Computed values

With r2SCAN with spin–orbit coupling, we obtain for electrons in KNaMoO2F4 (P4/nmm) (remark: The electrons are so heavy that they may hop rather than move in bands, which the calculation assumes) a thermopower at 900 K for a doping level of 1e+18 cm⁻³ of -814 μV/K, a thermopower at 900 K for a doping level of 1e+19 cm⁻³ of -616 μV/K, a thermopower at 900 K for a doping level of 1e+20 cm⁻³ of -417 μV/K and a thermopower at 900 K for a doping level of 1e+21 cm⁻³ of -214 μV/K.
With r2SCAN with spin–orbit coupling, we obtain for holes in AuAlS2 (P63/mmc) a thermopower at 900 K for a doping level of 1e+18 cm⁻³ of 812 μV/K, a thermopower at 900 K for a doping level of 1e+19 cm⁻³ of 614 μV/K, a thermopower at 900 K for a doping level of 1e+20 cm⁻³ of 417 μV/K and a thermopower at 900 K for a doping level of 1e+21 cm⁻³ of 229 μV/K.
With r2SCAN with spin–orbit coupling, we obtain for holes in hexagonal Pd2Ge (P-62m) (remark: The undoped crystal's own electrons and holes change the coefficient by 10 μV/K or more up to 10²¹ per cm³ at 300 K, up to 10²¹ at 600 K and up to 10²¹ at 900 K, and the second set's often at heavier doping and lower temperature too. Those values hang on the overlap, and on giving electrons and holes the same relaxation time. HSE06 gives these bands no gap) a thermopower at 900 K for a doping level of 1e+18 cm⁻³ of 10 μV/K, a thermopower at 900 K for a doping level of 1e+19 cm⁻³ of 10 μV/K, a thermopower at 900 K for a doping level of 1e+20 cm⁻³ of 10 μV/K and a thermopower at 900 K for a doping level of 1e+21 cm⁻³ of 10 μV/K.
With r2SCAN with spin–orbit coupling, we obtain for electrons in SrCaO2 (R-3m) a thermopower at 900 K for a doping level of 1e+18 cm⁻³ of -666 μV/K, a thermopower at 900 K for a doping level of 1e+19 cm⁻³ of -468 μV/K, a thermopower at 900 K for a doping level of 1e+20 cm⁻³ of -274 μV/K and a thermopower at 900 K for a doping level of 1e+21 cm⁻³ of -106 μV/K.
With r2SCAN with spin–orbit coupling, we obtain for electrons in Li2Pt(OH)6 (P-3) a thermopower at 900 K for a doping level of 1e+18 cm⁻³ of -808 μV/K, a thermopower at 900 K for a doping level of 1e+19 cm⁻³ of -610 μV/K, a thermopower at 900 K for a doping level of 1e+20 cm⁻³ of -412 μV/K and a thermopower at 900 K for a doping level of 1e+21 cm⁻³ of -221 μV/K.
With r2SCAN with spin–orbit coupling, we obtain for holes in La2YScS6 (P21/c) a thermopower at 900 K for a doping level of 1e+18 cm⁻³ of 641 μV/K, a thermopower at 900 K for a doping level of 1e+19 cm⁻³ of 443 μV/K, a thermopower at 900 K for a doping level of 1e+20 cm⁻³ of 255 μV/K and a thermopower at 900 K for a doping level of 1e+21 cm⁻³ of 110 μV/K.
Calculations on holes in TlHoSe2 (R-3m) with HSE06 hybrid DFT yield a thermopower at 900 K for a doping level of 1e+18 cm⁻³ of 480 μV/K, a thermopower at 900 K for a doping level of 1e+19 cm⁻³ of 286 μV/K and a thermopower at 900 K for a doping level of 1e+20 cm⁻³ of 120 μV/K.
Calculations on holes in olivine-type LiInGeO4 with r2SCAN with spin–orbit coupling yield a thermopower at 900 K for a doping level of 1e+18 cm⁻³ of 822 μV/K, a thermopower at 900 K for a doping level of 1e+19 cm⁻³ of 624 μV/K, a thermopower at 900 K for a doping level of 1e+20 cm⁻³ of 426 μV/K and a thermopower at 900 K for a doping level of 1e+21 cm⁻³ of 232 μV/K.
Calculations on electrons in Ag6GeO4(SO4) (I41/amd) with r2SCAN with spin–orbit coupling (remark: The undoped crystal's own electrons and holes change the coefficient by 10 μV/K or more up to 10¹⁹ per cm³ at 300 K, up to 10²⁰ at 600 K and up to 10²⁰ at 900 K, and the second set's often at heavier doping and lower temperature too. Those values hang on the gap, and on giving electrons and holes the same relaxation time. r2SCAN usually makes a gap too narrow. HSE06 gives these bands a gap of 0.78 eV) yield a thermopower at 900 K for a doping level of 1e+18 cm⁻³ of -79 μV/K, a thermopower at 900 K for a doping level of 1e+19 cm⁻³ of -83 μV/K, a thermopower at 900 K for a doping level of 1e+20 cm⁻³ of -107 μV/K and a thermopower at 900 K for a doping level of 1e+21 cm⁻³ of -59 μV/K.
Calculations on electrons in NaMgH3 (Pnma) with r2SCAN with spin–orbit coupling yield a thermopower at 900 K for a doping level of 1e+18 cm⁻³ of -662 μV/K, a thermopower at 900 K for a doping level of 1e+19 cm⁻³ of -465 μV/K, a thermopower at 900 K for a doping level of 1e+20 cm⁻³ of -280 μV/K and a thermopower at 900 K for a doping level of 1e+21 cm⁻³ of -150 μV/K.
Calculations on electrons in CaC6 (R-3m) with r2SCAN with spin–orbit coupling (remark: The undoped crystal's own electrons and holes change the coefficient by 10 μV/K or more up to 10²⁰ per cm³ at 300 K, up to 10²¹ at 600 K and up to 10²¹ at 900 K, and the second set's often at heavier doping and lower temperature too. Those values hang on the overlap, and on giving electrons and holes the same relaxation time. r2SCAN can close a real gap. HSE06 gives these bands no gap) yield a thermopower at 900 K for a doping level of 1e+18 cm⁻³ of -5 μV/K, a thermopower at 900 K for a doping level of 1e+19 cm⁻³ of -5 μV/K, a thermopower at 900 K for a doping level of 1e+20 cm⁻³ of -5 μV/K and a thermopower at 900 K for a doping level of 1e+21 cm⁻³ of -5 μV/K.
Calculations on electrons in half-Heusler TiCoSb (F-43m) with r2SCAN with spin–orbit coupling (remark: The undoped crystal's own electrons and holes change the coefficient by 10 μV/K or more up to 10¹⁹ per cm³ at 900 K, and the second set's often at heavier doping and lower temperature too. Those values hang on the gap, and on giving electrons and holes the same relaxation time. HSE06 gives these bands a gap of 1.40 eV) yield a thermopower at 900 K for a doping level of 1e+18 cm⁻³ of -385 μV/K, a thermopower at 900 K for a doping level of 1e+19 cm⁻³ of -618 μV/K, a thermopower at 900 K for a doping level of 1e+20 cm⁻³ of -431 μV/K and a thermopower at 900 K for a doping level of 1e+21 cm⁻³ of -238 μV/K.
With r2SCAN with spin–orbit coupling, we obtain for holes in Ca6PtO8 (Fm-3m) a thermopower at 900 K for a doping level of 1e+18 cm⁻³ of 790 μV/K, a thermopower at 900 K for a doping level of 1e+19 cm⁻³ of 592 μV/K, a thermopower at 900 K for a doping level of 1e+20 cm⁻³ of 393 μV/K and a thermopower at 900 K for a doping level of 1e+21 cm⁻³ of 189 μV/K.
With HSE06 with spin–orbit coupling, we obtain for electrons in AgMgInSe3 (Cm) a thermopower at 900 K for a doping level of 1e+18 cm⁻³ of -401 μV/K, a thermopower at 900 K for a doping level of 1e+19 cm⁻³ of -213 μV/K and a thermopower at 900 K for a doping level of 1e+20 cm⁻³ of -77 μV/K.
With HSE06 with spin–orbit coupling, we obtain for electrons in GeSiS3 (P21/c) a thermopower at 900 K for a doping level of 1e+18 cm⁻³ of -580 μV/K, a thermopower at 900 K for a doping level of 1e+19 cm⁻³ of -383 μV/K, a thermopower at 900 K for a doping level of 1e+20 cm⁻³ of -197 μV/K and a thermopower at 900 K for a doping level of 1e+21 cm⁻³ of -63 μV/K.
With HSE06 with spin–orbit coupling, we obtain for electrons in MgTe2O5 (Pbcn) a thermopower at 900 K for a doping level of 1e+18 cm⁻³ of -699 μV/K, a thermopower at 900 K for a doping level of 1e+19 cm⁻³ of -501 μV/K, a thermopower at 900 K for a doping level of 1e+20 cm⁻³ of -306 μV/K and a thermopower at 900 K for a doping level of 1e+21 cm⁻³ of -130 μV/K.